DFT results

With DFT (r2SCAN), we obtain for monoclinic potassium gadolinium tungstate a volume of 13 Å³ per atom.

Calculations on orthorhombic Sr2Al3Si4 (#64) with DFT (r2SCAN) yield a volume of 20 Å³ per atom.